Calculated properties

zirconium(IV) silicate (I4₁/amd), Va_Zr-Va_O complex, charge 0
functional: DFT-r2SCAN
Bader charge of one Zr atom 3.6 Å from the defect center: 2.74 e
Bader charge of one Zr atom 3.7 Å from the defect center: 2.73 e
Bader charge of one O atom 5.2 Å from the defect center: -1.62 e

monoclinic zirconium(IV) oxide (P2₁/c), Ta_Zr-Mg_Zr complex, charge -1
functional: DFT-r2SCAN
Bader charge of one Zr atom 4.5 Å from the defect center: 2.64 e

monoclinic HfO2 (P21/c), Zr on Hf's site next to Zr on Hf's site, charge 0, atom: Zr with 7 O at 2.05 to 2.26 Å, part of the defect
functional: DFT-r2SCAN
ground-state partial charge on zirconium from Bader analysis: 2.66 e

hexagonal lanthanum sesquioxide, Zr_La-N_O complex, charge 0, on the O site with 4 La at 2.37 to 2.45 Å, atom: Zr with 1 N at 1.97 Å and 3 O at 2.05 Å, part of the defect
functional: DFT-r2SCAN
ground-state partial charge on zirconium from Bader analysis: 2.35 e